Simulation summary

Calculations on triclinic MgTiZn3 in P-1, no. 2 with DFT-r2SCAN yield a quadrupole coupling size (Ti) of 11.3 MHz and a highest NQR line (Ti) of 2.34 MHz. Calculations on polar LiOsO3 with DFT-r2SCAN yield a quadrupole coupling size (O) of 5.29 MHz and a highest NQR line (O) of 1.57 MHz.